Relaxed structures from a DFT study of atomic N adsorbed on Al/Cu-terminated η2-CuAl(001) (axes b < c < a)

They can include metastable forms and reference structures, such as a clean host or a free molecule. Learned potentials proposed many of the starting structures, and made any amorphous part.

A slab (Al60Cu55N), relaxed in rev-vdW-DF2 with the first 80 atoms held:
116
Lattice="11.861 0 0 -5.7262 10.3872 0 0 0 25" pbc="T T F"
Al 3.222 1.439 6
Cu 5.719 1.651 6.026
Al -0.295 3.516 6
Cu 2.202 3.728 6.026
Al 8.048 5.594 6
Cu -1.315 5.806 6.026
Al 4.531 7.671 6
Cu 7.028 7.883 6.026
Al 1.013 9.749 6
Cu 3.511 9.961 6.026
Al 8.217 1.863 6.053
Al 4.699 3.94 6.053
Al 1.182 6.018 6.053
Al -2.335 8.095 6.053
Al 6.008 10.173 6.053
Cu 1.074 1.818 7.314
Cu 9.417 3.895 7.314
Cu 5.9 5.973 7.314
Cu 2.382 8.05 7.314
Cu -1.135 10.128 7.314
Cu 10.333 1.429 7.399
Cu 6.815 3.507 7.399
Cu 3.298 5.584 7.399
Cu -0.219 7.662 7.399
Cu -3.737 9.739 7.399
Al 5.745 1.694 8.638
Al 2.228 3.772 8.638
Al -1.29 5.849 8.638
Al 7.054 7.926 8.638
Al 3.536 10.004 8.638
Al 2.954 0.985 8.86
Al -0.563 3.063 8.86
Al 7.78 5.14 8.86
Al 4.263 7.217 8.86
Al 0.745 9.295 8.86
Al 0.163 0.276 9.083
Al 8.507 2.353 9.083
Al 4.989 4.431 9.083
Al 1.472 6.508 9.083
Al -2.046 8.586 9.083
Cu 7.436 0.541 10.321
Cu 3.919 2.618 10.321
Cu 0.401 4.696 10.321
Cu -3.116 6.773 10.321
Cu 5.227 8.851 10.321
Cu 4.834 0.152 10.406
Cu 1.317 2.229 10.406
Cu -2.201 4.307 10.406
Cu 6.143 6.384 10.406
Cu 2.625 8.462 10.406
Al 9.552 0.107 11.668
Cu 0.189 0.319 11.694
Al 2.686 0.531 11.72
Al 6.035 2.185 11.668
Cu 8.532 2.397 11.694
Al -0.832 2.608 11.72
Al 2.517 4.262 11.668
Cu 5.015 4.474 11.694
Al 7.512 4.686 11.72
Al -1 6.34 11.668
Cu 1.497 6.551 11.694
Al 3.995 6.763 11.72
Al -4.518 8.417 11.668
Cu -2.02 8.629 11.694
Al 0.477 8.841 11.72
Cu 7.404 0.486 12.982
Cu 3.886 2.564 12.982
Cu 0.369 4.641 12.982
Cu -3.148 6.718 12.982
Cu 5.195 8.796 12.982
Cu 4.802 0.097 13.067
Cu 1.284 2.175 13.067
Cu -2.233 4.252 13.067
Cu 6.111 6.33 13.067
Cu 2.593 8.407 13.067
Al 0.214 0.362 14.305
Al 8.557 2.44 14.305
Al 5.04 4.517 14.305
Al 1.523 6.595 14.305
Al -1.995 8.672 14.305
Al 5.781 1.756 14.528
Al 2.264 3.833 14.528
Al -1.233 5.916 14.518
Al 7.084 7.979 14.538
Al 3.568 10.086 14.518
Al 2.984 1.035 14.762
Al -0.537 3.11 14.753
Al 7.823 5.189 14.769
Al 4.284 7.279 14.769
Al 0.774 9.341 14.753
Cu 10.239 1.299 16.077
Cu 6.722 3.363 16.053
Cu 3.217 5.433 16.053
Cu -2.857 7.207 16.143
Cu -0.288 7.516 16.077
Cu 5.482 9.287 16.143
Cu -3.817 9.604 16.1
Cu 7.698 0.965 16.176
Cu 4.158 3.023 16.185
Cu 0.646 5.13 16.176
Al 0.565 1.004 17.136
Al 8.887 3.083 17.149
Al 1.927 7.194 17.149
Al -1.602 9.289 17.136
Cu 3.04 1.131 17.276
Al 5.532 1.295 17.32
Cu -0.511 3.236 17.266
Al 1.981 3.393 17.32
Al 5.272 4.91 17.333
Cu 7.81 5.314 17.286
Al -1.557 5.485 17.324
Cu 4.401 7.328 17.286
Cu 0.872 9.425 17.266
Al 3.346 9.594 17.324
Al 6.939 7.733 17.403
N 6.097 6.305 18.134

A slab (Al60Cu55N), relaxed in rev-vdW-DF2 with the first 80 atoms held:
116
Lattice="11.861 0 0 -5.7262 10.3872 0 0 0 25" pbc="T T F"
Al 3.222 1.439 6
Cu 5.719 1.651 6.026
Al -0.295 3.516 6
Cu 2.202 3.728 6.026
Al 8.048 5.594 6
Cu -1.315 5.806 6.026
Al 4.531 7.671 6
Cu 7.028 7.883 6.026
Al 1.013 9.749 6
Cu 3.511 9.961 6.026
Al 8.217 1.863 6.053
Al 4.699 3.94 6.053
Al 1.182 6.018 6.053
Al -2.335 8.095 6.053
Al 6.008 10.173 6.053
Cu 1.074 1.818 7.314
Cu 9.417 3.895 7.314
Cu 5.9 5.973 7.314
Cu 2.382 8.05 7.314
Cu -1.135 10.128 7.314
Cu 10.333 1.429 7.399
Cu 6.815 3.507 7.399
Cu 3.298 5.584 7.399
Cu -0.219 7.662 7.399
Cu -3.737 9.739 7.399
Al 5.745 1.694 8.638
Al 2.228 3.772 8.638
Al -1.29 5.849 8.638
Al 7.054 7.926 8.638
Al 3.536 10.004 8.638
Al 2.954 0.985 8.86
Al -0.563 3.063 8.86
Al 7.78 5.14 8.86
Al 4.263 7.217 8.86
Al 0.745 9.295 8.86
Al 0.163 0.276 9.083
Al 8.507 2.353 9.083
Al 4.989 4.431 9.083
Al 1.472 6.508 9.083
Al -2.046 8.586 9.083
Cu 7.436 0.541 10.321
Cu 3.919 2.618 10.321
Cu 0.401 4.696 10.321
Cu -3.116 6.773 10.321
Cu 5.227 8.851 10.321
Cu 4.834 0.152 10.406
Cu 1.317 2.229 10.406
Cu -2.201 4.307 10.406
Cu 6.143 6.384 10.406
Cu 2.625 8.462 10.406
Al 9.552 0.107 11.668
Cu 0.189 0.319 11.694
Al 2.686 0.531 11.72
Al 6.035 2.185 11.668
Cu 8.532 2.397 11.694
Al -0.832 2.608 11.72
Al 2.517 4.262 11.668
Cu 5.015 4.474 11.694
Al 7.512 4.686 11.72
Al -1 6.34 11.668
Cu 1.497 6.551 11.694
Al 3.995 6.763 11.72
Al -4.518 8.417 11.668
Cu -2.02 8.629 11.694
Al 0.477 8.841 11.72
Cu 7.404 0.486 12.982
Cu 3.886 2.564 12.982
Cu 0.369 4.641 12.982
Cu -3.148 6.718 12.982
Cu 5.195 8.796 12.982
Cu 4.802 0.097 13.067
Cu 1.284 2.175 13.067
Cu -2.233 4.252 13.067
Cu 6.111 6.33 13.067
Cu 2.593 8.407 13.067
Al 0.214 0.362 14.305
Al 8.557 2.44 14.305
Al 5.04 4.517 14.305
Al 1.523 6.595 14.305
Al -1.995 8.672 14.305
Al 5.761 1.791 14.53
Al 2.278 3.837 14.536
Al -1.256 5.926 14.535
Al 7.13 7.987 14.53
Al 3.516 9.969 14.568
Al -0.517 3.142 14.706
Al 4.32 7.218 14.731
Al 0.719 9.343 14.73
Al 2.959 1.019 14.783
Al 7.807 5.161 14.784
Cu 10.264 1.312 15.785
Cu 7.644 0.912 16.006
Cu 5.454 9.214 16.011
Cu 3.235 5.454 16.085
Cu -0.301 7.542 16.085
Cu 4.159 3.034 16.21
Cu 6.796 3.293 16.183
Cu 0.692 5.187 16.16
Cu -2.867 7.184 16.211
Cu -3.912 9.618 16.183
Cu -0.427 3.289 17.148
Al 5.433 5.137 17.121
Al 1.923 7.271 17.136
Al -1.639 9.315 17.122
Cu 2.93 1.12 17.312
Al 5.513 1.297 17.317
Al 1.964 3.354 17.294
Cu 7.911 5.184 17.313
Al -1.528 5.416 17.293
Cu 4.352 7.434 17.263
Al 6.818 7.529 17.317
Cu 0.893 9.478 17.262
Al 0.187 0.871 17.478
Al 9.015 2.66 17.483
Al 3.478 9.906 17.505
N 10.153 1.13 17.996
